Calculated properties

Within r2SCAN meta-GGA, In(IO3)3 [P63, hexagonal] (at 600 K) is found to have a lattice thermal conductivity (a) of 0.75 W/(m K), a lattice thermal conductivity (b) of 0.75 W/(m K) and a lattice thermal conductivity (c) of 0.65 W/(m K).